RPBE gives O segregant at the Ti-terminated Ru(0001)/TiN(111) coincidence interface (1 solute per 1.01 nm², 16:13 surface unit cell match, twist angle 13.9°, TiN strain 0.3% and 0.3%) (remark: the same calculation in r2SCAN missed its lab check; an idealized interface, with no sites tried inside the TiN; the conductor would break within itself first) a Rice-Wang change in the work of separation per solute atom (negative if embrittling) (solute on the TiN fracture surface) of -3.20 eV.
r2SCAN predicts that O interstitial at the Σ5 (210)[001] symmetric tilt grain boundary in CsCl-type NiAl (solute coverage of one atom per 0.73 nm²) (remark: not checked against measurements; the host has moments that may be an artifact) has a Rice-Wang change in the work of separation per solute atom (negative if embrittling) (solute at its most stable site on either fracture surface) of -1.25 eV, a change in the work of separation per area (solute at its most stable site on either fracture surface) of -0.27 J/m² and a free-surface segregation energy from an interstitial site in bulk NiAl (negative if bound) (solute at its most stable site on either fracture surface) of -3.47 eV.
PBEsol gives N solute at the Ru(0001)∥bcc-Ta(110) CSL interface (1 solute per 0.76 nm², 6:5 surface unit cell match, twist angle 19.5°, Ta strain 0.2% and -1.8%) (remark: the same calculation in r2SCAN missed its lab check; an idealized interface, with no sites tried inside the Ta; the conductor would break within itself first) a Rice-Wang change in the work of separation per solute atom (negative if embrittling) (solute on the Ru fracture surface) of 0.60 eV.
r2SCAN predicts that interstitial H at the coincidence interface of tetragonal MoSi2(110) with Ru(0001) (1 solute per 1.24 nm², 7:19 surface unit cell match, twist angle 4.2°, Ru strain 1.6% and 1.3%) (remark: this method missed its lab check; an idealized interface, with no sites tried inside the Ru; the conductor would break within itself first) has a Rice-Wang change in the work of separation per solute atom (negative if embrittling) (solute on the MoSi2 fracture surface) of -0.53 eV and a change in the work of separation per area (solute on the MoSi2 fracture surface) of -0.07 J/m².
r2SCAN gives S substituting for Si at the (113) twin boundary in C54 TiSi2 (one solute atom per 0.72 nm², with a the shortest axis and c the longest) (remark: not checked against measurements; the fracture surfaces are metastable) a Rice-Wang change in the work of separation per solute atom (negative if embrittling) (solute at its most stable site on either fracture surface) of -1.46 eV, a change in the work of separation per area (solute at its most stable site on either fracture surface) of -0.33 J/m² and a free-surface segregation energy from a substitutional site in bulk TiSi2 (negative if bound) (solute at its most stable site on either fracture surface) of -1.77 eV.
r2SCAN gives Ru at the coincidence-site interface formed by Cu(111) and wurtzite-type AlN(000-1) with N termination (1 solute per 0.72 nm², 13:9 surface unit cell match, twist angle 13.9°, AlN strain -2.2% and -2.2%) (remark: this method missed its lab check; an idealized interface, with no sites tried inside the AlN; the fracture surfaces are metastable; a lower, rearranged form isn't counted; the conductor would break within itself first; includes a transfer of charge that parted faces wouldn't have) a Rice-Wang change in the work of separation per solute atom (negative if embrittling) (solute on the AlN fracture surface) of -0.63 eV and a change in the work of separation per area (solute on the AlN fracture surface) of -0.14 J/m².
r2SCAN predicts that S substituting for Ru at the RuAl(110)/Ta-terminated WC-type TaN(0001) coincidence interface (1 solute per 1.51 nm², 6:10 surface unit cell match, twist angle 24.7°, TaN strain 1.6% and -0.5%) (remark: this method missed its lab check; an idealized interface, with no sites tried inside the TaN; the host has moments that may be an artifact; the conductor would break within itself first) has a Rice-Wang change in the work of separation per solute atom (negative if embrittling) (solute on the RuAl fracture surface) of -1.43 eV and a change in the work of separation per area (solute on the RuAl fracture surface) of -0.15 J/m².
r2SCAN gives grain-boundary B in bcc W, S3 (112)[1-10] symmetric tilt boundary (solute coverage of one atom per 0.74 nm²) (remark: only its sign was checked against measurements) a Rice-Wang change in the work of separation per solute atom (negative if embrittling) (solute at its most stable site on either fracture surface) of -1.09 eV and a change in the work of separation per area (solute at its most stable site on either fracture surface) of -0.24 J/m².